compound & system & theory & remark & result \\
\hline
Si(100)(2×1)-Cl, one Cl atop each dimer atom & etch step Cl2(g) → Cl (held as an anion, near the surface but with no covalent bond to it) + Cl (on the site's own Si and its neighbour Si), with the surface's Si-Si (the named bond) parted (the first reaction of Cl2 near the Si-Si dimer bond of (*Si)2(*SiCl)SiCl), 1.18 nm² cell & RPBE//r2SCAN+rVV10 & not checked against measurements & adsorption energy before reaction (negative if bound) 0.12 eV; reaction energy (from the separated reactants to the product) 0.79 eV \\
amorphous SiO2 surface with a coverage of 4.1 OH/nm² & etch step (*O)SiF3 + CH2F2(g) → *OCH2F + SiF4(g) (CH2F2 breaking the last Si-O back bond; once the site has reacted with 2 HF), at the Si that starts bonded to F at 1.56, F at 1.57, F at 1.57 and O at 1.60 Å, whose 1.60 Å bond breaks, 1.45 nm² cell & HSE06-D3(BJ)//r2SCAN+rVV10 with a ωB97M-V cluster correction & not checked against measurements; one patch of a glass that a learned potential made; one site of one small amorphous model; the surface is metastable, as it has a lower form & adsorption energy before reaction (negative if bound) -0.30 eV; reaction energy (from the separated reactants to the separated products) 0.14 eV; reaction energy (from the separated reactants to the adsorbed products, before desorption) -0.21 eV \\